compound	symmetry	functional	specific isochoric heat capacity c_v at T = 298 K [J g⁻¹ K⁻¹]
SrBi2O4	C2/m, No. 12	r²SCAN+rVV10	0.259
ZnH2C4O4	C2/c	r²SCAN	0.767
Sr2Si5N8	Pmn2_1, No. 31	r²SCAN	0.533
LiAlTe2	I-42d	r²SCAN+rVV10	0.313